At the DFT-PBE level, a 2D slab of Pt1 Se8 Sn2 Zr1 (biaxially strained in plane by +2.25%) shows an E_vac − E_CBM of 5.65 eV.